Simulation summary

Compound; Space group; Case; Theory; Remark; Result
beta-Si₃N₄; -; substitutional As on the Si site, total magnetic moment 1 μB for q = 0 and 0 μB for q = -1, metastable configuration at q = -1; DFT (r2SCAN); "one charge is never the lowest (negative U); such values missed their lab check"; "energy released on relaxing charge state 0 from the equilibrium geometry of charge state -1 to its own 1.33 eV; energy released on relaxing charge state -1 from the equilibrium geometry of charge state 0 to its own 1.17 eV"
alpha-quartz SiO₂; -; substitutional Zr on the Si site, spin magnetic moments of 0 and 1 μB in charge states 0 and -1, respectively; DFT (r2SCAN); "the same atoms are lower as another defect; from an extrapolated curve; such values missed their lab check"; "energy released on relaxing charge state -1 from the equilibrium geometry of charge state 0 to its own 1.58 eV; SHR in charge state -1, from the geometry of charge state 0 51"
monoclinic HfO₂; -; substitutional Os on the Hf site, spin magnetic moments of 0 and 1 μB in charge states -2 and -3, respectively; hybrid DFT (HSE06); "a lower electronic state was found; one charge is never the lowest (negative U); from an extrapolated curve; such values missed their lab check"; energy released on relaxing charge state -3 from the equilibrium geometry of charge state -2 to its own 3.18 eV
4H-SiC; P6₃mc; Si self-interstitial, total magnetic moment 0 μB for q = +4 and 1 μB for q = +3, metastable configuration at q = +3; hybrid DFT (HSE06); "one charge is never the lowest (negative U); an unsure charge correction; from an extrapolated curve; such values missed their lab check"; "energy released on relaxing charge state +3 from the equilibrium geometry of charge state +4 to its own 0.23 eV; SHR in charge state +3, from the geometry of charge state +4 3.3"
GaN; -; substitutional Sc on the Ga site next to a vacant N site, spin magnetic moments of 1 and 0 μB in charge states +2 and +1, respectively; hybrid DFT (HSE06); such values missed their lab check; "energy released on relaxing charge state +2 from the equilibrium geometry of charge state +1 to its own 0.76 eV; SHR in charge state +2, from the geometry of charge state +1 32; effective mode energy in charge state +2, one-dimensional +2/+1 configuration coordinate 20 meV; energy released on relaxing charge state +1 from the equilibrium geometry of charge state +2 to its own 0.89 eV; SHR in charge state +1, from the geometry of charge state +2 33; effective mode energy in charge state +1, one-dimensional +2/+1 configuration coordinate 24 meV"
Si; -; Ge at an interstitial site, total magnetic moment 1 μB for q = +1 and 0 μB for q = 0, metastable configuration at q = 0; DD-r2SCAN; "one charge is never the lowest (negative U); such values missed their lab check"; energy released on relaxing charge state +1 from the equilibrium geometry of charge state 0 to its own 0.49 eV
InGaZnO4; P2/m; Zn on Ga's site next to a vacancy of O, with its cations ordered, on the O site with 2 Ga + 2 Zn neighbours at a mean 1.99 Å, net spin 1 μB at charge 0 and 0 μB at charge -1; DFT (r2SCAN); "one charge is never the lowest (negative U); one charge would lose its carrier to a band; such values missed their lab check"; "energy released on relaxing charge state 0 from the equilibrium geometry of charge state -1 to its own 1.06 eV; SHR in charge state 0, from the geometry of charge state -1 57; effective mode energy in charge state 0, one-dimensional 0/-1 configuration coordinate 15 meV; effective mode energy in charge state -1, one-dimensional 0/-1 configuration coordinate 19 meV; full width at half maximum of the emission band at 0 K for hole capture at charge -1 0.43 eV"
alpha-Al₂O₃; R-3c; substitutional Br on the O site, spin magnetic moments of 1 and 0 μB in charge states 0 and -1, respectively; DFT (r2SCAN); "one charge is never the lowest (negative U); such values missed their lab check"; "energy released on relaxing charge state 0 from the equilibrium geometry of charge state -1 to its own 1.80 eV; SHR in charge state 0, from the geometry of charge state -1 27; effective mode energy in charge state 0, one-dimensional 0/-1 configuration coordinate 59 meV; effective mode energy in charge state -1, one-dimensional 0/-1 configuration coordinate 64 meV; full width at half maximum of the emission band at 0 K for hole capture at charge -1 0.86 eV"